First-principles data

- amorphous Si3N4 on monolayer WS2: r²SCAN (remark: a learned potential made the glass; this method failed its lab check) insulator density 2.773 g/cm³, insulator's optical permittivity 3.871
- Fm-3m Ag(111) on F-43m InAs(111)A: r2SCAN+rVV10 shortest distance across 2.84 Å, interface dipole 0.55 eV
- Ba$_{2}$ZnBi$_{2}$(011) with a Ti$_{5}$Si$_{3}$(10$\bar{1}$1) overlayer: r2SCAN+rVV10 (remark: this method failed a lab check: work of separation) work of separation 1.80 J/m²
- Cu(111) on MgO(110) (rock salt structure): r2SCAN+rVV10 with HSE06 band edges electron barrier 3.02 eV
- interface between a-B$_{0.8}$Ta$_{0.2}$O$_{1.7}$ and GaN: dielectric-dependent PBE0 (remark: a learned potential made the glass) calculated insulator gap 7.527 eV
- interface between a-B$_{2}$Sr$_{2}$O$_{5}$ and 4H-SiC: dielectric-dependent PBE0 (remark: a learned potential made the glass) calculated insulator gap 6.730 eV
- AlGaN$_{2}$(0001) covered by PdCoO$_{2}$: r²SCAN interface energy -2.57 J/m²
- crystalline Nb$_{3}$TaN$_{4}$ gate electrode on a-ZrO$_{2}$, with 2 interfacial O atoms per nm²: r2SCAN with HSE06 band edges (remark: a learned potential made the glass; doubtful) hole barrier 3.666 eV
- NiWO$_{4}$(010) grown on Na$_{2}$Te(111): r2SCAN+rVV10 with HSE06 band edges valence offset (film less substrate) -1.86 eV, conduction offset (film less substrate) -0.69 eV
- interfacial S_Ge or S_Si defect in the Si$_{0.5}$Ge$_{0.5}$/Si(001) heterostructure, incorporated dose: 1.69x10^14 at/cm2: HSE06 (remark: the alloy is an ordered stand-in) segregation energy (from the interior of Si) -0.04 eV, segregation energy (from the interior of Si0.5Ge0.5) -0.04 eV, partition energy (inside Si0.5Ge0.5 less inside Si) 0.00 eV
- ZnSe(001) covered by Zr$_{2}$Rh: r²SCAN interface energy -0.25 J/m²
- GaAs(110) with a Cs$_{2}$HgO$_{2}$(110) overlayer: r2SCAN+rVV10 work of separation 0.52 J/m², shortest distance across 1.85 Å, interface dipole -1.88 eV
- largely disordered PtY on amorphous HfO2 with 7 O/nm² between them: r²SCAN (remark: a learned potential made the glass) work function of the parted electrode 3.699 eV
- Fm-3m Ni(100) on Pca21 ZrO2(100): r2SCAN+rVV10 shortest distance across 1.96 Å, interface dipole 0.56 eV
- Pt$_{2}$Si(100) with a SrGa$_{4}$(112) overlayer: r2SCAN+rVV10 work of separation 2.16 J/m², shortest distance across 2.49 Å, contact potential -1.46 eV
- BeSiN$_{2}$(010) with an Ac(111) overlayer: r2SCAN+rVV10 shortest distance across 2.44 Å, interface dipole -1.28 eV